Simulation summary

crystal; symmetry; case; functional; remark; highest optical phonon frequency at Γ [cm⁻¹]; lab value
rock salt strontium selenide; Fm-3m, #225; uniaxially strained by +2.4% along [001], zero transverse strain; DFT (PBEsol); without LO-TO splitting; 139; unstrained SrSe (Fm-3m): zone-centre TO phonon 141 cm⁻¹
strontium hafnium tin oxide (Sr2HfSnO6); Fm-3m, #225; -; r²SCAN+D3(BJ)-ATM; without LO-TO splitting; 860; -
ordered ScIn0.5Al0.5O3; R3, #146; -; MACE-MPA-0+D3(BJ) (machine-learned potential); without LO-TO splitting; 650; -
Cu-Co-Ni compound CuCo6Ni5; P3m1, #156; -; PET-OMat-S (machine-learned potential); without LO-TO splitting; 289; -
Pb3SSe2; P-3m1, #164; -; DFT-LDA; without LO-TO splitting; 128; -
Pb3SiO; Pm-3m, #221; -; DFT (PBEsol); without LO-TO splitting; 167; -
Cd4SSeTe2; Pm; -; PET-OMat-S+D3(BJ) (machine-learned potential); without LO-TO splitting; 258; -
strontium nitride bromide; R-3m, #166; constrained to the Sr2NCl lattice; DFT (PBE); without LO-TO splitting; 374; -